Computed values

DD-PBE0 on HSE06 geometries run on sapphire (Al2O3), carbon on the oxygen site next to calcium on the aluminum site (C_O–Ca_Al), charge -1, spin 1, about C1 symmetry, nucleus: O with 4 Al at 1.85 to 1.97 Å, 2.66 Å from the atom with the most spin finished: isotropic ¹⁷O HFCC = -16.5 MHz, axial component of the ¹⁷O hyperfine tensor, (A∥ − A_iso)/2 = -3.55 MHz, C_Q(¹⁷O) = 2.16 MHz, ∫(ρ↑ − ρ↓) dV over the atom's Voronoi cell = 0.045 electrons